Task: estimate the r2SCAN meta-GGA result for Be migration by the vacancy mechanism in RhSi [Pnma] (on Si's site, paired with a vacancy of Si, axes b < a < c).
Answer: QTAIM charge of Be in the ground-state configuration 1.50 e, Be magnetic moment in the lowest-energy configuration 0 Bohr magnetons, relaxation volume in the lowest-energy state -7.9 Å^3, nearest beryllium-rhodium separation in the lowest-energy state 2.40 Å and nearest beryllium-silicon separation in the lowest-energy state 2.57 Å

Task: estimate the r2SCAN meta-GGA result for Be migration by the interstitial mechanism in Ta2N [P-31m].
Answer: QTAIM charge of Be in the ground-state configuration 0.53 e, Be magnetic moment in the lowest-energy configuration 0 Bohr magnetons, relaxation volume in the lowest-energy state 7.5 Å^3, nearest beryllium-tantalum separation in the lowest-energy state 2.23 Å and nearest beryllium-nitrogen separation in the lowest-energy state 2.57 Å

Q: What does r2SCAN meta-GGA give for an added Be atom in organosilicate glass (SiCOH), methyl-to-silicon ratio 2:3 (charge +1, mean over cells' lowest sites) (remark: the glass is a bond-switching model)?
A: The net atomic charge of Be from Bader analysis is 1.77 e and the N↑ − N↓ is 1 Bohr magnetons.